[HSE06-D3(BJ)//r2SCAN+rVV10] Si(100)-(2×1), with one H on each dimer atom, carrying the product of Si-H* + MoCl5 → Si-MoCl4* + HCl, reaction MoCl4* + H2 → MoHCl3* + HCl, surface cell area 1.18 nm² (remark: not checked against measurements): reaction barrier from the adsorbed state = 0.75 eV, transition-state energy relative to the separated reactants = 0.71 eV, adsorbed-product state energy with respect to the isolated reactants = 0.53 eV, net reaction energy with reactants and products at infinite separation = 0.76 eV, gaseous product desorption energy = 0.22 eV
[r2SCAN] TiAl3 (space group I4/mmm), Ga on Ti's site: Bader charge on Ga = -0.76 e, atomic magnetic moment of gallium = 0.0 μB, relaxation volume = 3.6 Å3, shortest gallium-aluminum distance = 2.73 Å
[RPBE//r2SCAN+rVV10] clean Si(001)-2×1, neutral Ge atom on Si's site, 2.36 nm² cell (remark: r2SCAN+rVV10 missed its lab check): E(layer 6) − E(layer 9) = 0.00 eV
[HSE06] sapphire (aluminum(III) oxide), beryllium substitutional on aluminum (Be_Al), relaxed off-site Be configuration, +3 charge state: on-site force constant of Be along the softest direction = 12.5 eV/Å², on-site IFC of Be (intermediate axis) = 16.1 eV/Å², maximum principal value of the onsite force-constant tensor Φii of the beryllium atom = 26.9 eV/Å²
[B2GP-PLYP-D3(BJ)//ωB97X-D3(BJ)] gas-phase dissociative ionization e⁻ + TeH(NMe2) → TeH⁺ + NMe2 + 2 e⁻ (remark: not checked against measurements): thermochemical threshold at 0 K = 10.65 eV
[harmonic transition-state theory on r2SCAN+rVV10//rev-vdW-DF2] reaction Ta((CH3)3CN)(N(CH3)2)* → Ta((CH3)3CN)* + N(CH3)2* on Si-terminated TaSi2(10-12) (remark: the same calculation in rev-vdW-DF2 missed its lab check on barriers; the barrier may be too low, as DFT didn't follow the whole path): lg(k_fwd/s⁻¹) at 200 °C = -0.4, lg(k_fwd/s⁻¹) at 300 °C = 1.8, lg(k_fwd/s⁻¹) at 400 °C = 3.3, lg(k_rev/s⁻¹) at 300 °C, site-normalised, unit coverages = 5.1
[ωB97M-V//ωB97X-D3(BJ)] the gas-phase dissociative electron attachment e⁻ + OsO2Cl → OsO2⁻ + Cl (remark: not checked against measurements): thermochemical threshold at 0 K = 1.11 eV
[r2SCAN+rVV10] Cl/Mo(100) with 15.2 Cl atoms nm⁻² adsorbed on the originally clean surface, reaction Cl(g) → Cl(surface), 0.79 nm² supercell (remark: this method missed its lab check; a rebuilt layer, which a real surface needn't reach; r2SCAN+rVV10's magnetism here may be an artefact): average reaction energy from zero to this coverage = -3.70 eV
[r2SCAN+rVV10] wurtzite Al0.75Sc0.25N with Zn on 2.08% of the cation sites and O on 2.08% of the anion sites, stress-free, one quasi-random Al35Sc12ZnN47O cell, single domain (remark: not checked against measurements): elastic constant C11 = 326 GPa, elastic constant C12 = 147 GPa, elastic constant C13 = 130 GPa, elastic constant C33 = 248 GPa, elastic constant C44 = 103 GPa
[CCSD(T)//PBE0-D3(BJ)] gas-phase reaction AlMe3 + HF → AlMe2F + CH4: reaction enthalpy ΔHr at T = 298 K = -198.4 kJ/mol
[r2SCAN molecular dynamics] hydroxylated monoclinic ZrO2(-111), with 4.5 bridging OH per nm², recoil ejection of OH from the surface, OH launched as a whole along the outward normal, its O having 2 bonds to surface Zr and lying 0.39 Å below the outermost atom, 1.33 nm² surface cell, T = 0 K (remark: not checked against measurements; the fragment may still share charge with the slab where its flight was stopped; the threshold for a recoil of one of its atoms alone could be quite different): recoil energy at the ejection threshold = 6.41 eV, threshold recoil energy divided by the unrelaxed removal energy = 1.14
[r2SCAN+rVV10] α-cristobalite SiO2(101) surface with 2.4 OSi(CH3)3 and 2.4 OH groups per nm², C atom (in a molecule with no bond to the surface; bonded to H and 2 O) of intact adsorbed HCOOH, θ = 0.61 nm⁻² (remark: one of several forms of this termination; at best metastable, as a reacted form is lower): bond length d(C-H) = 1.10 Å, shortest C–O bond length = 1.21 Å, distance from C to its farthest bonded O neighbor = 1.31 Å, height above the topmost non-hydrogen atom of the adsorbate-free surface = -0.9 Å
[transition-state theory with Eckart tunneling on PBE0-D3(BJ)//ωB97X-D3(BJ)] gas-phase reaction HfCp2Cl2 + cyclo[NHSiH2NHSiH2] → Hf(NHSiH2NHSiH2Cl)Cp2Cl, second reactant: a molecular model of a silazane ring of two Si; surface modeled: silicon nitride (remark: not checked against measurements; a structure keeps a stray imaginary mode): log10 k at 100 °C (high-pressure limit, k in cm³ molecule⁻¹ s⁻¹) = -18.5, log10 k at 200 °C (high-pressure limit, k in cm³ molecule⁻¹ s⁻¹) = -18.1, log10 k at 300 °C (high-pressure limit, k in cm³ molecule⁻¹ s⁻¹) = -17.8, log10 k at 400 °C (high-pressure limit, k in cm³ molecule⁻¹ s⁻¹) = -17.6
[HSE06 on r2SCAN geometries] InGaZnO4 quenched into the amorphous state at 270 K ps⁻¹, In atom (bonded to 6 O; to 5 O without the defect; 2.87 Å from the defect) at interstitial H (charge -1; as a hydroxyl; nearest metals Ga at 2.5 Å, Zn at 2.6 Å, Zn at 2.7 Å, In at 2.7 Å and Zn at 2.8 Å) (remark: such values missed their lab check, which had only other elements; a learned potential made the glass; it may ionize in a larger cell; metals trap two of the electrons, and in HSE06 such forms are almost never as stable as charge +1; includes a lasting rearrangement of the glass): C_Q(¹¹⁵In) = 281 MHz
[ωB97M-V//r2SCAN+rVV10] RuCp2 adsorbed on bare bixbyite Y2O3(111), coverage 0.52 per nm², intact (remark: not checked against measurements): adsorption energy (negative if bound) = -1.24 eV
[harmonic transition-state theory on rev-vdW-DF2] the reaction Al(CH3)3* → Al(CH3)2* + CH3* on Al-terminated θ-CuAl2(001) precovered with 1.6 acac per nm², 1.83 nm² cell, acac: acetylacetonate (remark: this method missed its lab check on clean surfaces' barriers; may be too fast, as any rise to the separated fragments isn't counted): log10 of the reactive sticking probability at 300 °C, assuming no blocking by the layer = -0.4
[ωB97M-V//ωB97X-D3(BJ)] gaseous Mo(dmae)⁺, cation of: (2-dimethylaminoethoxo)molybdenum: spin multiplicity of the lowest electronic state = 5
[HSE06] V_O with 2 Al replacing 2 adjacent Hf near the a-HfO2/a-In2O3 interface, 0.0 angstroms inside the HfO2 (amorphous) from interface 1 (remark: one site in one model): total spin moment in charge state +2 = 0.00 μB
[LAK on r2SCAN geometries] amorphous In-Zn-O with In:Zn = 1:3, O atom (bonded to 4 Zn; 3.39 Å from the defect) at an O vacancy (charge +2; the missing O was bonded to 2 In and 2 Zn; nearest metals In at 2.1 Å, Zn at 2.6 Å, Zn at 2.6 Å, In at 2.7 Å and Zn at 3.2 Å) (remark: such values missed their lab check; a learned potential made the glass; includes a lasting rearrangement of the glass): ¹⁷O NMR quadrupolar coupling parameter C_Q = 3.86 MHz
[LAK on r2SCAN geometries] amorphous In-Ga-Zn-O (In:Ga:Zn = 3:1:2), Zn atom (bonded to 4 O at 1.90 to 2.02 Å), quenched, defect-free, sample ID 6 (remark: such values missed their lab check; a learned potential made the glass): ⁶⁷Zn NMR quadrupolar coupling parameter C_Q = -20.2 MHz
[PBE0-D3(BJ)//ωB97X-D3(BJ)] gas-phase EI fragmentation IrOF + e⁻ → [IrF]⁺ + O + 2e⁻ (remark: not checked against measurements; includes a large, rough spin-orbit shift): thermochemical threshold at 0 K = 14.97 eV
[r2SCAN] PtAl2 (platinum dialuminide) (space group Fm-3m, no. 225), CaF2-type, under uniaxial tensile stress along [111]: stiffness of the softest long-wavelength acoustic mode at a tensile strain of 10% = 7.0 GPa, stiffness of the softest long-wavelength acoustic mode at a tensile strain of 15% = 0.8 GPa
[ωB97X-D3(BJ)] product complex (PC) for the ligand exchange TiI4(g) + Al(CH3)3(g) → Ti(CH3)I3(g) + Al(CH3)2I(g), singlet state: d(Ti–I) for the bond broken by the reaction = 2.78 Å, Mayer bond order (MBO) of the Ti–I bond cleaved during the reaction = 0.71, d(Al–C) for the bond broken by the reaction = 5.23 Å, Mayer bond order (MBO) of the Al–C bond cleaved during the reaction = 0.00, Ti–C distance (bond formed in the reaction) = 2.05 Å, Mayer bond order (MBO) of the Ti–C bond created during the reaction = 1.22
[r2SCAN] h-BN (space group P63/mmc), O on N's site next to a vacancy of B, at the measured lattice, charge -2, atom: B with 1 O at 1.37 Å and 2 N at 1.45 Å, 1.4 Å from the defect: QTAIM atomic charge of B in the ground state = 2.27 e, change in B Bader charge relative to the perfect crystal = 0.05 e